Formula	Symmetry	System	Theory	Remark	Formation energy [eV per atom]	observed
ScVAlAs	Pm	-	GGA-PBEsol	-	-0.4	-
NiNbMo2	Fm-3m	-	RPBE	doubtful: it includes the strain energy of another functional's geometry	0.2	-
AgSn	R-3m	-	GGA-PBEsol	-	0.0	-
BiAsSe2Te	-	2D sheet	PBE+D3(BJ)	-	-0.1	-
TiNiCo2Si2	Pmc21	superlattice with 1/1 periodicity	GGA-PBEsol	-	-0.7	-
TiTaN	Cmmm	-	WC	doubtful: it includes the strain energy of another functional's geometry	-1.2	-
Co2NiPtSi4	Pmm2	1 + 1 superlattice	PET-OMat-S (machine-learned potential)	-	-0.5	-
Fe2CoPt	Pmmm	-	SevenNet-l3i5 (machine-learned potential)	-	-0.2	-
CdHgZn2S4	P3m1	superlattice with 1/1 periodicity	PBE+D3(BJ)	-	-0.6	-
Na2BiSbS3Te	Cm	1 + 1 superlattice	LDA	-	-0.7	-
cubic CsSnBr3	Pm-3m	-	PET-MAD-S 1.6 (machine-learned potential)	-	-1.5	-
PbZrO3	P4mm	-	WC	doubtful: it includes the strain energy of another functional's geometry	-2.7	-
In2Ga2Sb3P	P-42m	superlattice with 2/2 periodicity	r²SCAN	-	-0.2	-
ZrClF	P63/mmc	-	SCAN	doubtful: it includes the strain energy of another functional's geometry	-2.0	-
lead dichloride (PbCl2)	Fm-3m	-	revPBE	-	-1.1	PbCl2 (Pnma): formation enthalpy = -359.4 kJ/mol (298 K)
Ga2TeSe	-	2D sheet	LDA	doubtful: it includes the strain energy of another functional's geometry	-0.3	-
YIrMg	Imma	-	GGA-PBE	-	-0.4	-
SnGe	R-3m	-	GGA-PBEsol	doubtful: it includes the strain energy of another functional's geometry	0.1	-
WMoNi6	P-6m2	-	MACE-MPA-0 (machine-learned potential)	-	-0.1	-
BaNiPdAs2	P2/m	superlattice with 2/2 periodicity	GGA-PBE	-	-0.7	-
CoNiTe4	P-3m1	2 + 2 superlattice	MACE-MPA-0 (machine-learned potential)	-	-0.2	-
NbSbTe8	P422	1 + 1 superlattice	LDA	doubtful: it includes the strain energy of another functional's geometry	0.0	-
CdHgSeTe	R3m	-	GGA-PBEsol	doubtful: it includes the strain energy of another functional's geometry	-0.3	-
Zr2S3Te	C2	-	AM05	doubtful: it includes the strain energy of another functional's geometry	-1.0	-
CoNiPtCu3	P3m1	2 + 2 superlattice	GGA-PBEsol	-	0.0	-
Ga3AsSb2	P3m1	-	revPBE+D3(BJ)	doubtful: it includes the strain energy of another functional's geometry	-0.1	-
VGeSi	F222	-	GGA-PBE	-	-0.3	-
HfVSiGe	Pmm2	-	MACE-MPA-0 (machine-learned potential)	doubtful: it relaxed to a cell whose proportions differ from the given one's by over 8%	-0.3	-
Pb4TeSSe2	P21/m	superlattice with 2/2 periodicity	SevenNet-l3i5 (machine-learned potential)	-	-0.5	-
Ni7Sn2Si2	P3m1	4 + 4 superlattice	MACE-MPA-0 (machine-learned potential)	-	-0.3	-
Sc2TaVAl2As2	Pm	1 + 1 superlattice	PET-MAD-S 1.6 (machine-learned potential)	-	-0.5	-
TiSiGe2	P-4m2	superlattice with 2/2 periodicity	r²SCAN	doubtful: it includes the strain energy of another functional's geometry	0.2	-